DFT results

ordered LiTa<sub>0.5</sub>Nb<sub>0.5</sub>O<sub>3</sub> in R3
functional: DFT (PBE)
remark: doubtful: it includes the strain energy of another functional's geometry
mixing enthalpy with respect to R3c LiTaO<sub>3</sub> and R3c LiNbO<sub>3</sub>: 2.845 meV per atom